Computed values

| Crystal | Space group | System | Method | Remark | Result |
|---|---|---|---|---|---|
| α-cristobalite SiO2(101) slab with single (Q3) silanols at a coverage of 4.9 nm⁻² | - | O atom (in C4H12NO3Si; bonded to O and Si) of the adsorbed product of the step O-SiMe2(NMe2)* + O3 → O-SiMe(NMe2)(OOOMe)* (earlier: SiMe2(NMe2)2 binds at O-H and loses NMe2 as HNMe2), surface coverage 0.61 nm⁻² | r2SCAN on r2SCAN+rVV10 geometries | the product may have lower forms; less sure, as electrons probably drifted into a level that the hole pulls down | QTAIM charge of O in the presence of the core hole, including the hole's charge -0.52 e; screening electrons gained by the adsorbate with the core hole (Bader count, which overstates charge transfer) 0.09 |
| threefold-coordinated Si defect (bonded to three Si) to which F is added, near the interface of HfSiO4 on (001)-oriented Si | - | d = 0.6 Å into Si, interface 2: lower Si(001)/HfSiO4 | r2SCAN | one site in one model; the site was built around H, so may be tight; a lower structure may be missing; not checked against measurements | fluorine binding energy at εF = ε_VBM(Si), taking interstitial F at a depth of 8.0 Å in Si as the reference (positive when binding is favourable) 2.64 eV; binding energy Eb vs. F_i located 8.0 Å into the Si (EF at mid-gap of Si, positive = bound) 3.02 eV; BE vs. interstitial F at depth 8.0 Å in Si (EF at Si CB edge, positive = bound) 2.90 eV |
| 3-atom Bi cluster on bare β-Si3N4(0001) | - | non-reacted adsorption configuration | r2SCAN+rVV10 | this method missed its lab check; the surface is metastable, as it has a lower form | E_upright/heaped − E_flat 2.75 eV |
| amorphous multicomponent oxide with In, Ga and Zn cations in a mole ratio of 1:2:1 | - | Ga atom (with a share of the trapped electrons; neighbours O at 1.84, 1.91 and 2.02 Å; nearest metal Ga at 2.43 Å; 2.09 Å from the defect) at an O vacancy holding one H (charge -1; as H on metal; the missing O was bonded to 2 Ga and 1 Zn; nearest metals Ga at 1.4 Å, Ga at 2.1 Å, Zn at 2.6 Å, Ga at 2.9 Å and Ga at 3.1 Å) | r2SCAN ΔSCF | not checked against measurements; a learned potential made the glass; it may ionize in a larger cell; metals trap two of the electrons, and in HSE06 such forms are almost never as stable as charge +1; without the cell's charged background, about 0.2 eV higher per unit of positive charge | Ga 2p core-level shift (CLS) from the mean Ga binding energy in the pristine film -0.68 eV |
| amorphous In-Ga-Zn oxide (In:Ga:Zn = 2:3:1) | - | O atom (bonded to 2 In and 1 Ga; 3.22 Å from the defect) at interstitial H (charge -1; as H on metal; nearest metals Ga at 1.7 Å, Zn at 1.8 Å, Ga at 2.7 Å, Ga at 3.1 Å and In at 3.2 Å) | r2SCAN | such values missed their lab check; a learned potential made the glass; usually not the lowest form at this charge | ¹⁷O quadrupole coupling constant (C_Q) 4.15 MHz; electric-field-gradient (EFG) asymmetry η 0.31 |
| amorphous oxide of In and Zn in the atomic ratio 2:1 | - | O atom (neighbours In at 2.15 Å (which has 6 O), In at 2.16 Å (5 O), In at 2.22 Å (6 O), Zn at 2.39 Å (5 O)), pristine, quenched model 5 | r2SCAN | not checked against measurements; a learned potential made the glass | O 1s binding energy shift in the initial-state approximation, relative to the O mean in the pristine film -0.34 eV |
| TiSi | Pnma | Re on Si's site | r2SCAN | - | q_Bader(Re) -1.64 e; atomic magnetic moment of rhenium 0 μB; V_rel 6.8 Å3; shortest rhenium-silicon distance 2.48 Å; shortest rhenium-titanium distance 2.50 Å |
| the gas-phase dissociation Sb(NEtMe)2(OH)⁺ → Sb(NEtMe)2 + OH⁺ | - | - | ωB97M-V//ωB97X-D3(BJ) | not checked against measurements | dissociation energy at 0 K 9.47 eV |